Calculated properties

PBEsol+DMFT run on PdTeI2 [P2_1/m, No. 11], free-standing 2D crystal, 2-layer finished: largest paramagnetic-state d-shell local moment at long times = 0.018 Bohr magnetons, instantaneous d-shell moment (maximum over sites) = 0.713 Bohr magnetons
r²SCANh run on Nb2Mo2O11 [R-3m, No. 166] finished: computed widest gap in the density of states around EF = 3.381 eV, computed energy gap between occupied and unoccupied states = 3.381 eV